Crystal, Symmetry, System, Method, Remark, Result
CdCsAs3O6, R3, -, DFT (r2SCAN), -, average volume per atom 20 Å^3/atom
Pu2O2S, P-3m1, +2.4% uniaxial strain along [0001], hybrid DFT (HSE06), -, largest on-site spin moment 4.956 μ_B; strain energy 4.294 meV atom⁻¹; stress along the uniaxial loading direction (positive for tension) 3.224 GPa
CuPtF4, Immm, -1.5% strain applied along the [100] axis, DFT (PBEsol), -, magnetic moment 0.1 μB per atom
Sc2BeSiN4, I-42m, keeping the BeAl2SiN4 lattice, MS1, -, m_e* 0.44 m_0
IrSb3Se3S5, Cm, -, r²SCAN+rVV10, -, formation energy from the elements -0.3 eV/atom
Re4W2Nb, I4mm, -, r²SCAN+rVV10, doubtful: it includes the strain energy of another functional's geometry, formation energy from the elements 0.1 eV/atom
Cu2CdGeS2Te2, Fmm2, +0.75% uniaxial strain along [001], SOGGA, -, strain energy 0.138 meV atom⁻¹; stress along the uniaxial loading direction (positive for tension) 0.296 GPa
CuPtWNb, Pmm2, under 16 GPa pressure, MACE-MPA-0 (machine-learned potential), -, average volume per atom 14 Å^3/atom